Calculated properties

With DFT-LDA, we obtain for ordered ZrSe0.25S1.75 (R3m, #160) (remark: doubtful: it includes the strain energy of another functional's geometry) a mixing enthalpy with respect to Fd-3m ZrS2 and Fd-3m ZrSe2 of -0.282 meV atom⁻¹.